Computed values

LiOsBr6 [R-3m], at 1 GPa / MGGAC / density of states N(E) averaged over approximately E_F ± 0.2 eV: 0.989 states/eV per atom
tetragonal Co5Ga2Mn [I4/mmm] / PBEsol+DMFT / maximum PM-phase persistent d-shell moment: 3.254 μ_B / maximum instantaneous local moment of a d shell: 3.483 μ_B
orthorhombic Fe8Mn2Ni3Rh3 [Amm2] / MACE-MPA-0 (machine-learned potential) / enthalpy of formation: 0.02 eV per atom
ZrTa5B6 [C2/m], +2% biaxial strain in the (001) plane / SG4 / density of states N(E) averaged over approximately E_F ± 0.4 eV: 0.210 states/eV per atom / total energy per atom referenced to zero strain: 14.30 meV atom⁻¹ / half-trace of the in-plane stress tensor (compression negative): 9.350 GPa